SrTiO3 crystallized in a perovskite lattice ((111) film at +3% biaxial strain, space group Cc, pseudocubic axes a ≤ b ≤ c) was studied in PBEsol on r2SCAN+rVV10 geometries (remark: not checked against measurements), where its average oxygen Born charge along a equals -2.93 e, its mean O BEC along b equals -2.99 e and its mean O Born charge Z* parallel to the c axis equals -3.00 e.